Calculated properties

r2SCAN run on Zr (P63/mmc), in tension along [2-1-10], other stresses relaxed (remark: this method missed its lab check) finished: ideal tensile strength σ_ideal at the first Cauchy stress maximum = 4.03 GPa, ideal strength normalized by Young's modulus = 0.034
LAK on r²SCAN geometries run on F-43m InAs containing 5.6×10²⁰ cm⁻³ of Ti_In defects (3.12% of In sites), periodic array of neutral dopants, at the undoped r2SCAN+rVV10 lattice, site symmetry -42m, no spin-orbit coupling (remark: not checked against measurements; another form is close in energy, and other methods may prefer it) finished: Ti character at the bottom of the conduction band = 0.5 %, exchange splitting of the conduction band minimum (minority minus majority spin) = 0.009 eV
PBEsol + Kubo-Greenwood run on Al2Pt (Fm-3m, No. 225), chemical (antisite) disorder, long-range order parameter 0.00, where 1 is ordered and 0 random, atoms at rest, averaged over directions (remark: not checked against measurements; the lattice partly rebuilt itself on relaxing; a cell changed shape, which a film might not allow) finished: residual resistivity ρ0 = 145 micro-ohm cm
LC-ωPBE-D3(BJ)/SMD//B3LYP-D4 run on the aqueous cleavage of the Si-O bond of Si(OH)3-OSiH3 (a cluster model of SiO2) by H3PO4, 6 further explicit waters, etchant at 1 mol/L, associative path (remark: this method missed its lab check; the change with temperature is unreliable) finished: log10 of the reaction rate per bond in 1/s from the Eyring equation at 80 °C with 1 M etchant = 0.8, log10 of the reaction rate per bond in 1/s from the Eyring equation at 160 °C with 1 M etchant = 1.2
DD-PBE0 on HSE06 geometries run on monoclinic HfO2 (P21/c, No. 14), Ca_Hf-F_O pair, charge 0, spin 1/2, on the O site with 3 Hf at a mean 2.08 Å, about C1 symmetry, nucleus: Hf with 7 O at 1.98 to 2.30 Å, 2.12 Å from the atom with the most spin (remark: this charge is never the stable one; the isotropic part lacks core polarization) finished: ¹⁷⁷Hf Fermi contact hyperfine interaction = -22.6 MHz, ¹⁷⁷Hf dipolar HFC A_dip (A∥ = A_iso + 2A_dip) = 1.82 MHz
r²SCAN+rVV10 + transition-state theory with a kT/h prefactor run on regular Hf-O bond near the interface of HfO2/nitrided SiO2 on Si(001), 1.1 Å into the amorphous SiO2 from interface 2, the first interface of SiO2 with HfO2, total charge 0, reaction: Hf-O + HF → Hf-F + H-O (remark: one path at one site in one model; may include a change elsewhere in the stack; not checked against measurements) finished: log10(kf/s⁻¹) with zero-point energy correction at 125 °C = -8.5, log10(kf/s⁻¹) with zero-point energy correction at 400 °C = 0.4
r2SCAN run on wurtzite GaN, As_N-Be_i pair, charge +2, Cs symmetry, atom: the defect's Be, with 3 N and 6 Ga as neighbours finished: largest wavenumber from the one-atom partial Hessian (rest of the lattice frozen) = 683 1/cm, second-highest vibrational wavenumber from the single-atom partial Hessian (all other atoms frozen) = 664 1/cm, lowest vibrational wavenumber from the single-atom partial Hessian (all other atoms frozen) = 438 1/cm
PBEsol run on Pca2₁ HfO2 with 6.25% Nd on cation sites, compensated by vacancies on 1.56% of O sites, clamped to the polar phase's (111) plane at 0% biaxial strain, in its own lowest orientation, one quasi-random Hf30Nd2O63 cell (remark: not checked against measurements; 4f levels left out) finished: calculated band gap (counting any defect levels) = 3.4 eV
a mean-field microkinetic model on r²SCAN+rVV10//rev-vdW-DF2 (worse than guessing on published processes) run on thermal MoF5/SiH3CH3 ALD of MoSi2 on tetragonal MoSi2(110) with Mo/Si termination, doses: 10 Pa for 2 s then 100 Pa for 10 s, with 5 s purges (remark: this model missed its lab check; growth from the precursor alone may be false; saturation is unsure, as dense layers rebuild the surface; self-limited growth, with solid C favoured; the amount may depend on the film's assumed reach; the outcome rests on a by-product's vapour pressure, which is very unsure) finished: net Mo GPC at 300 °C = 0.65 atoms/nm², net Si GPC at 300 °C = 1.3 atoms/nm²
optB86b-vdW run on bilayer of H-MoSTe (S-Mo-Te from the bottom) sliding from AbA BaB to AbA CbC stacking, sites lettered from the bottom, anions in capitals (remark: not checked against measurements; rough, as the gap is nearly or fully closed) finished: shift in the vacuum electrostatic potential step, Δ(V_above − V_below) = -29.4 mV, 2D switchable OOP polarization (half the absolute change in dipole moment per area) = 0.130 pC/m
HISS run on cuprite Cu2O, H_i, net spin 0 μB at charge +1 and 1 μB at charge 0, in a metastable form at charge +1 (remark: such barriers missed their lab check, and real ones can be far lower) finished: classical thermal barrier for hole capture from the 1D configuration-coordinate model, starting charge state 0 = 0.53 eV, ΔEb for h⁺ capture (Marcus), initial charge state 0 = 0.22 eV
r2SCAN run on Si diffusion along the Σ3 (112)[1-10] symmetric tilt grain boundary in bcc Mo (remark: this method missed its lab check) finished: migration energy of the Si–vacancy pair on Mo sites along [1-10] = 1.48 eV, migration energy of the Si–vacancy pair on Mo sites along [11-1] = 1.39 eV, silicon interstitial or interstitialcy migration barrier in the [1-10] direction = 1.31 eV, silicon interstitial or interstitialcy migration barrier in the [11-1] direction = 1.35 eV
binary-encounter-Bethe (BEB) theory on Hartree-Fock orbitals with an ωB97M-V threshold run on gaseous TiCpBr2, name: dibromo(cyclopentadienyl)titanium (remark: not checked against measurements; its ionization threshold is unsure) finished: total EI cross section (8 eV) = 0.00232 Å², total EI cross section (10 eV) = 0.166 Å², total EI cross section (12 eV) = 1.19 Å²
PBEsol run on P21/c ZrO2 co-doped with 6.25% Y on the cation sublattice and 3.12% Cl on the anion sublattice, stress-free, one quasi-random Zr30Y2O62Cl2 cell finished: ⟨ε^S⟩, static relative permittivity = 21.1, smallest principal static relative permittivity, strain-clamped = 17.6, intermediate principal value of the clamped static dielectric tensor = 22.2, largest principal static εr at constant strain = 23.6
G0W0@ωB97X-D3(BJ)//ωB97X-D3(BJ) run on gaseous Hf(OMe)4(thf), name: tetramethoxo(tetrahydrofuran)hafnium (remark: not checked against measurements) finished: ionisation energy of occupied level 13, counted from the highest, degenerate levels grouped = 14.8 eV, ionisation energy of occupied level 14, counted from the highest, degenerate levels grouped = 15.0 eV, ionisation energy of occupied level 15, counted from the highest, degenerate levels grouped = 15.2 eV, ionisation energy of occupied level 16, counted from the highest, degenerate levels grouped = 16.0 eV, ionisation energy of occupied level 17, counted from the highest, degenerate levels grouped = 17.0 eV, ionisation energy of occupied level 18, counted from the highest, degenerate levels grouped = 17.5 eV
r2SCAN run on a-InGaO (In:Ga = 1:2), In atom (bonded to 6 O; 3.63 Å from the defect) at interstitial H (charge -1; as H on metal; nearest metals In at 1.9 Å, In at 2.0 Å, Ga at 3.2 Å, Ga at 3.2 Å and In at 3.5 Å) (remark: such values missed their lab check, which had only other elements; a learned potential made the glass; usually not the lowest form at this charge; includes a lasting rearrangement of the glass) finished: ¹¹⁵In nuclear quadrupole coupling constant (C_Q) = -167 MHz, η (EFG) = 0.65
RPBE on rescaled r²SCAN geometries run on AlCV2 (P63/mmc, No. 194), Cl bound to the Al vacancy, Cl next to 3 V, including the vacancy's formation, Cl taken from HCl with release of H2, removed Al referred to the pure element (remark: not checked against measurements) finished: dissolution energy neglecting zero-point vibrations = 3.40 eV, heat of solution with the ZPE correction calculated in r2SCAN = 3.41 eV
LAK on r²SCAN geometries run on a-GaZnO (Ga:Zn = 2:1), O atom (bonded to 2 Ga and 1 Zn; to 3 Ga without the defect; 3.86 Å from the defect) at interstitial H (charge -1; as a hydroxyl; nearest metals Ga at 2.3 Å, Zn at 2.5 Å, Ga at 2.7 Å, Zn at 2.8 Å and Ga at 2.9 Å) (remark: such values missed their lab check; a learned potential made the glass; metals trap two of the electrons) finished: ¹⁷O C_Q = 5.39 MHz
HSE06 ΔSCF on r²SCAN geometries run on C (Fd-3m), O on C's site next to Sn on C's site, charge +2, atom: O with 3 C at 1.61 to 1.63 Å and 1 Sn at 1.93 Å, part of the defect (remark: such values missed their lab check; one k-point can split like atoms by about 0.3 eV) finished: O 1s core-level shift with respect to the oxygen interstitial in the 0 charge state = 4.36 eV
rev-vdW-DF2 run on a bilayer of WSiGeN4 (N-Ge-N-W-N-Si-N from the bottom) on MoSi2N4 midway between AbBcBbA BcCaCcB and AbBcBbA CaAbAaC stacking, sites lettered from the bottom, anions in capitals, strained to a common lattice (remark: not checked against measurements) finished: energy referenced to the AbBcBbA BcCaCcB stacking configuration = 14.11 meV per unit cell, interlayer separation measured between the facing planes of atoms = 3.035 Å, change in electrostatic potential from the bottom vacuum to the top vacuum = 557.9 mV
r²SCAN on r²SCAN+rVV10 geometries run on clean cubic TaN(100) in a distorted geometry, O atom (in Cl4MoO; bonded to Mo, and to Ta of the surface) of reacted MoOCl4 (split into Cl4Mo (on N and Ta) and O (on Ta)), coverage 0.65 per nm² (remark: the thin slab distorts; the surface is metastable, as it has a lower form; other products may be lower) finished: O Bader charge (ground state) = -1.01 e, atoms-in-molecules (AIM) charge on O with the core vacancy present and its charge counted = -0.68 e, Bader electrons gained by the adsorbate upon core-hole creation (overestimates the charge transfer) = 0.80
rev-vdW-DF2 on r²SCAN+rVV10 geometries run on amorphous InGaZnO4, reaction In-O + NH3 → In-NH2 + H-O of one molecule with one In-O bond, at one 2.27 Å bond picked for a low product, with the attacked In bonded to 5 O, and the leaving O to 1 Ga, 2 Zn and 1 In at angles of 90°, 95° and 118° to the bond (remark: barely checked against measurements; a learned potential made the glass; other bonds change too; probably about 0.2 eV too low, to judge by coupled cluster on molecules; the search is unsure in glasses with a metal; the attacked bond doesn't fully break; includes a lasting rearrangement of the glass) finished: transition-state energy relative to the gas-phase molecule and pristine glass = 2.02 eV
HSE06 run on β-Ga2O3 (C2/m, No. 12), V_Ga-H_i pair, on the Ga site with 4 O neighbours at a mean 1.84 Å, net spin 1 μB at charge -1 and 0 μB at charge -2, in a metastable form at charge -2 (remark: the host also self-traps holes; such energies were too low in their lab check) finished: Eem^vert (h⁺ capture, initial q = -2) = 0.99 eV, vertical optical ionization energy, hole to the valence band, initial charge state -1 = 3.53 eV
r²SCAN+rVV10 run on monoclinic Hf0.5Zr0.5O2 (P21/c) with uncompensated O vacancies on 1.56% of O sites, clamped to the polar phase's (001) plane at 0% biaxial strain, in its own lowest orientation, one quasi-random Hf16Zr16O63 cell (remark: not checked against measurements) finished: ΔE relative to the polar Pca2_1 film = -28.9 meV per formula unit